Calculated properties

compound	symmetry	method	result
Ca2GaSn2	C2/m, #12	DFT (r2SCAN)	Im ε_inter at ħω = 3 eV 15; Im ε_inter at ħω = 5 eV 5.9
AgZn5Al4	C2/m, #12	DFT (r2SCAN)	real permittivity ε′ at 633 nm -28; absorptive part ε_2 of the complex permittivity for 633 nm light 19
TiMnRh6	P4/mmm, #123	DFT (r2SCAN)	elastic shear modulus 125 GPa; E-modulus 318 GPa; Poisson coefficient 0.27; mass density 10.8 g cm⁻³; bulk modulus 234 GPa; elastic anisotropy index Aᵁ 0.62
CaMnSbO6	P-31c, #163	r2SCAN+U	formation energy per atom -1.99 eV/atom
Sc6GeTe5	C2/m, #12	DFT (r2SCAN)	N_3d(E_F) of Sc in states/(eV·Sc atom) 1.15; N_4s(E_F) of Ge in states/(eV·Ge atom) 0.003; N_4p(E_F) of Ge in states/(eV·Ge atom) 0.037; N_5s(E_F) of Te in states/(eV·Te atom) 0.004; N_5p(E_F) of Te in states/(eV·Te atom) 0.058
Li4Ba2GeSi	Pmm2, #25	DFT (r2SCAN)	product of resistivity and electron mean free path along the least favourable axis 296 ×10⁻¹⁶ Ω m²
Y3ZrN4	Cmmm, #65	DFT (r2SCAN)	N_4d(E_F) of Y in states/(eV·Y atom) 0.19; N_4d(E_F) of Zr in states/(eV·Zr atom) 0.35; N_2p(E_F) of N in states/(eV·N atom) 0.055
K2CuP2O7	Pnma, #62	DFT (r2SCAN)	d_NN(P–O) 1.49 Å; d_NN(Cu–O) 1.94 Å; d_NN(K–O) 2.60 Å
Sn4BiSbTe2	P2/m, #10	r2SCAN+rVV10	Drude plasma energy ħΩ_p 6.57 eV; √⟨v_F²⟩ 9.11 ×10⁵ m/s; interconnect figure of merit ρλ 11.2 ×10⁻¹⁶ Ω m²; minimum plasma frequency 6.09 eV; largest principal value of ω_p 6.93 eV; electrical resistivity times electron mean free path (ρ·λ) for transport along the best axis 10.6 ×10⁻¹⁶ Ω m²
ScZr3Pd12	P4/mmm, #123	DFT (r2SCAN)	CIE L* 84; color coordinate a* -2; b* -3; C* value in CIELAB color space 3
AcPtAl4Si2	P4/mmm, #123	DFT (r2SCAN)	average Bader volume of Ac 24.2 Å³; average Bader volume of Pt 39.8 Å³; average Bader volume of Al 8.2 Å³; average Bader volume of Si 27.4 Å³
PdGaCrO6	P4_2nm, #102	r2SCAN+SOC	Cr orbital magnetic moment (spin quantization axis along c) -0.026 μ_B; orbital moment μ_L of Cr for spins parallel to the a axis -0.020 μ_B
La2GeO4Se	Pbcm	DFT (r2SCAN)	calculated minimum direct energy gap 2.78 eV
BiCrO4	Cmmm	r2SCAN+U	d_NN(Cr–O) 1.97 Å; d_NN(Bi–O) 2.07 Å
Fr2PbO3	Cmcm, #63	DFT (r2SCAN)	V/N 23.8 Å3/atom
CdMnO2Cl	P21/m	r2SCAN+U	V/N 17.7 Å3/atom